First-principles data

(100)-oriented orthorhombic Au2CoLa5 surface [Pbam], 13.5 Å film
functional: rMS-RPBEl
work function: 2.39 eV